Computed values

the aqueous reaction SiHF3 + S(O)2(OH)(OOH) → H2SO4 + SiF3(OH), undissociated molecules at 1 mol/L in pure water, no explicit solvent | LC-ωPBE-D3(BJ)/SMD//B3LYP-D4 (remark: checked against only a few measurements) | ΔG of reaction (25 °C): -468.6 kJ/mol
otherwise clean (10-10)-oriented InN surface, reaction NH3(g) + H* → NH2* + H2(g) (exchange with a surface group; the molecule's H atom bonds to the surface group's H atom, and the rest of the molecule stays on the surface) at a surface In atom, 1.61 nm² simulation cell | RPBE//r²SCAN+rVV10 (remark: not checked against measurements; a lower path may exist) | activation barrier from the adsorbed state: 1.54 eV | saddle-point energy relative to the separated reactants: 0.60 eV | Eb,rev referenced to the adsorbed products: 0.61 eV
AlCl* → Al* + Cl* step on Al/Rh-terminated RhAl(110) carrying a preadsorbed phosphorus density of 7.9 per nm², periodic surface cell of 1.01 square nanometres | r²SCAN+rVV10//rev-vdW-DF2 (remark: the same calculation in rev-vdW-DF2 missed its lab check on clean surfaces' barriers; the layer has a lower arrangement that the search missed; the barrier may be too high, as the path starts above the reactants' lowest state; the surface itself rearranges; counts from the reactant's rearranged layer; the top may be too high, as its layer is in a higher form than the reactant's; the search may have missed a lower arrangement of the layer) | Ea,app (from the gas-phase reactant): -0.30 eV | transition-state energy relative to that on the clean surface, both referenced to the gas phase: 2.21 eV
dissociation step [Fe(C5H7O2)(H2O)4]⁺ = [Fe(C5H7O2)(OH)(H2O)3] + H⁺ (aqueous), ligand, in any protonation state: acetylacetonate | r²SCAN-D4/SMD//B3LYP-D4 with 12 explicit outer waters (remark: the same calculation in ωB97M-V/SMD missed its lab check; the method's mean absolute error on like measurements is 2.6 log units) | acid dissociation constant (pKa) at 25 °C: 6.9
HfZrO4 (Pc, monoclinic), lanthanum-yttrium pair (LaZr–YHf), polar orthorhombic phase, Hf and Zr in alternate (001) planes, charge -1, spin 1/2, about C1 symmetry, nucleus: Zr with 7 O at 2.03 to 2.31 Å, 2.13 Å from the atom with the most spin | DD-PBE0 on HSE06 geometries (remark: this charge is never the stable one; the isotropic part is numerically unsure by about 3 MHz; the isotropic part lacks core polarization) | isotropic component of the ⁹¹Zr hyperfine tensor: 14.6 MHz
ZnSnO3 glass, reaction Sn-O + H2O → Sn-OH + H-O of one molecule with one Sn-O bond, one representative scissile bond (2.03 Å), attacked Sn centre bound to 6 O, leaving-group O bound to 1 Zn and 2 Sn at 106° and 128° to the scissile bond | PBE0-D3(BJ) on r²SCAN+rVV10 geometries (remark: a learned potential made the glass) | computed electronic gap of the cell at k = 0 before the gas molecule enters: 3.16 eV
polar orthorhombic (Pca21) Hf0.5Zr0.5O2 with Lu on 6.25% of the cation sites and compensating vacancies on 1.56% of the O sites, film orientation (001), biaxial strain -2%, one Hf15Zr15Lu2O63 SQS, switching path: uniform, polar ↔ spacer layer swap | r²SCAN+rVV10 (remark: not checked against measurements) | switching barrier Eb: 54.2 meV per formula unit | energy of the switched state referenced to the as-built state, dopants staying on the same sites: 20.1 meV per formula unit | c-axis spontaneous polarization, half the polarization change on switching: 55.0 μC cm⁻²
AlN(10-10), with one OH on each top Al and one H on each top N, after adsorbing 6.5 HCl per nm², 0.93 nm² cell | r²SCAN+rVV10 (remark: a rebuilt layer, which a real surface needn't reach; the starting surface has a lower form) | mean Bader charge per added chlorine atom bonded to 1 Al: -0.83 e | mean Cl-Al bond length for added Cl bonded to 1 Al: 2.183 Å
RuH2(PF3)3 on the Al/Ru-terminated (110) surface of RuAl | rev-vdW-DF2 (remark: some starts fell apart, so it may be short-lived) | net adsorbate charge (Bader partitioning of the electron density): -1.13 e | ΔΦ_ads at an area of 1.77 nm² per adsorbate: 0.28 eV | highest unscaled harmonic adsorbate frequency ω_max: 1256 1/cm
SiMe3(NHSiMe3) adsorbed on hydroxylated monoclinic HfO2(001), with 7.6 bridging OH per nm², molecularly adsorbed at 0.95 per nm² | HSE06-D3//r²SCAN+rVV10 (remark: not checked against measurements) | E_slab+ads − E_slab − E_ads,free: -1.24 eV
the reaction AlI3* → AlI2* + I* on Al-terminated Al3Ta(110) precovered with 3.6 N(CH3)2 per nm², 1.4 nm² cell | harmonic transition-state theory on rev-vdW-DF2 (remark: this method missed its lab check on clean surfaces' barriers; the layer rearranges into a higher form than its reference, and a lower one may exist; no saddle, and the path may rise further; may be too fast, as any rise to the separated fragments isn't counted) | log10 of the reactive uptake coefficient at 300 °C, excluding site blocking by the layer: -0.7
β-phase Ga2O3(-201) with an amorphous Al2O3 overlayer, O atom (bonded to 3 Al at 1.80 to 1.88 Å; 2.5 Å from the defect's centre; 1.9 Å into the amorphous Al2O3 from the interface) at an O vacancy (charge 0; 1.0 Å into the amorphous Al2O3 from the interface) in a stack | PBEsol ΔSCF on HSE06 geometries (remark: atoms' shifts narrowly missed their lab check; one small model of the interface; the glass has partly ordered; includes this model's interface dipole) | shift in O 1s binding energy relative to the average O 1s line in pristine β-Ga2O3: 0.11 eV | initial-state part of the O 1s shift (relative to the mean line inside the β-Ga2O3 without the defect): -0.52 eV | final-state (screening) part of the O 1s shift (relative to the mean line inside the β-Ga2O3 without the defect): 0.63 eV
Ge(100)-(2×1), with one OH and one H on each dimer, and every OH on the same side of the row, N atom (in C8H25HfN4; bonded to H, 2 C and Hf) of reacted Hf(NMe2)4 (turned into C8H26HfN4O (with H2O from the slab, on Ge and O)), coverage 0.78 per nm² | r²SCAN ΔSCF on r²SCAN+rVV10 geometries (remark: its lab check passed, but had no case like this; other products may be lower) | binding energy Eb of the nitrogen 1s level with respect to the vacuum level of the surface without adsorbates (calibrated to one measured line): 404.60 eV
bare α-Al2O3(0001), etch step SF6(g) → 3 F (each on 1 Al) + SF3 (near the surface, with no covalent bond to it), where the SF3 is held as a cation (SF6 breaking its S-F bond), 1.37 nm² cell | RPBE//r²SCAN+rVV10 (remark: not checked against measurements) | adsorption energy before reaction (negative if bound): 0.17 eV | reaction energy ΔEr from the isolated reactants to the product: -2.79 eV
H loss from Si3H8* to give SiH3SiHSiH3* and H* on the Si-terminated (112) facet of tetragonal-phase WSi2 already carrying 18.5 W adatoms per nm², periodic surface cell of 1.24 square nanometres | optB88-vdW//rev-vdW-DF2 (remark: the same calculation in rev-vdW-DF2 missed its lab check on clean surfaces' barriers; the layer is metastable; only an estimate, as no saddle converged; a reactant or product has no intact minimum; the top lies below the separated reactants or products) | Ea,app (from the gas-phase reactant): -6.50 eV | transition-state energy relative to that on the clean surface, both referenced to the gas phase: -6.25 eV
wurtzite ZnO, clean (10-10) surface, ordered monolayer of the amine C6H7N (R-NH2 → RNH2*, R = phenyl), coverage 2.98 molecules nm⁻², 1 per surface cell | BEEF-vdW on rev-vdW-DF2 geometries (remark: not checked against measurements) | monolayer formation energy per molecule from the uncoated substrate and the vapor (negative values favorable): -1.34 eV
homogeneous gas-phase protolytic reaction between Sc(CH3O)2Br and CH3OH producing Sc(CH3O)3 and HBr | ωB97X-D3(BJ) | entropy of reaction at 298 K and 1 bar: -4.9 J/(mol K) | ΔZPE of reaction: -14.0 kJ/mol
IrSi (Pnma, orthorhombic), tungsten diffusion via vacancies, Ir sublattice, paired with V_Ir, lattice parameters b < a < c | RPBE on r²SCAN geometries (remark: not checked against measurements) | solute–vacancy binding energy (positive = attractive): 0.09 eV
β-Si3N4(0001) with 6.0 OH and 6.0 NH per nm², etch step (*N)2Si(OH)2 + H2O(g) → (*N)Si(OH)3 + *NH (H2O breaking the Si-N back bond; once the site has reacted with 1 H2O; the site also has a dative bond to *NH2), 1.50 nm² cell | r²SCAN+rVV10 (remark: one edge is a state of the slab's back; the surface is metastable, as it has a lower form) | pre-reaction highest occupied energy level of the slab with respect to vacuum: -6.43 eV | position of the slab's lowest empty level prior to reaction, with the vacuum level set to zero: -1.81 eV
Al7BN8 (Cm, monoclinic), niobium on the aluminum site (NbAl), ordered alloy, Wyckoff position 4b, coordinated by 4 N at an average distance of 1.90 Å | DD-RSH-CAM | zero-phonon line for hole capture in charge state +1: 3.43 eV | relaxation energy for hole capture in charge state +1: 1.39 eV | mean phonon energy ħω for hole capture at q = +1: 68 meV | Huang–Rhys factor S (lower bound, hole capture, q = +1): 20.3 | classical barrier ΔEb for non-radiative hole capture in the +1 charge state: 0.75 eV | emission maximum assuming radiative hole capture by a center of charge +1: 2.04 eV
vacant O site near the interface of amorphous Al2O3 on bixbyite-phase In2O3(001), at a depth of 5.1 Å in amorphous Al2O3 from interface 2, 3-fold coordinated by Al | HSE06 hybrid DFT (remark: one site in one model; shallow levels aren't counted; a nearby site is lower; a lower state of another sort isn't counted; the defect moves or rebonds away from this site; a lower structure may be missing) | most stable charge state from the valence-band maximum to the conduction-band minimum of bixbyite In2O3: 2 e
rutile SnO2 (P42/mnm), Al on Sn's site next to Al on Sn's site, charge -1, spin 1/2, about Cs symmetry, nucleus: Sn with 6 O at 2.05 to 2.11 Å, 3.55 Å from the atom with the most spin | r²SCAN on HSE06 geometries (remark: the isotropic part lacks core polarization) | ¹¹⁹Sn isotropic hyperfine parameter: 24.0 MHz | A_dip(¹¹⁹Sn) (A∥ = A_iso + 2A_dip): -0.51 MHz
cubic Y2O3 (Ia-3, cubic), calcium-hydrogen pair (Ca(Y)–H(i)), charge -1, spin 1/2, on the Y site with 6 O at a mean 2.28 Å, about C1 symmetry, nucleus: Ca with 6 O at 2.36 to 2.38 Å, part of the defect, 4.15 Å from the atom with the most spin | PBEsol on HSE06 geometries (remark: this charge is never the stable one; the isotropic part lacks core polarization) | a_iso for calcium-43: -3.14 MHz | anisotropic ⁴³Ca hyperfine constant b (A∥ = a + 2b): -0.55 MHz
intergranular diffusion of Al along the Σ13 (510)[001] symmetric tilt grain boundary of bcc Mo | RPBE (remark: the same calculation in r2SCAN missed its lab check) | E_segr vs the solute in its ground-state site in bulk Mo (<0 = bound): -0.27 eV